| formula | symmetry | theory | reflectance (450 nm) [%] | reflectance (550 nm) [%] | reflectance (633 nm) [%] | reflectance (650 nm) [%] |
|---|---|---|---|---|---|---|
| Ca₂Sn₂Bi₃ | C2/m, no. 12 | r2SCAN+rVV10 | 58 | 53 | 52 | 52 |